Computed values

DD-RSH-CAM run on In4AsP3 (P-43m), H on P's site, an ordered alloy finished: distance from the H atom to its nearest neighbour, In (charge 0) = 1.98 Å, displacement of the H atom from the lattice site (charge 0) = 1.33 Å
HSE06 on r²SCAN geometries run on MoN (molybdenum nitride) (Pnma, No. 62), tungsten diffusion by exchange with a vacancy, on the Mo site, paired with a V_Mo, axes b < c < a (remark: not checked against measurements; the perfect host can distort, which makes this less sure; a hybrid on so coarse a k-mesh is unreliable in a metal; activation energies built on it missed their lab check) finished: migration barrier (along [100]) = 2.65 eV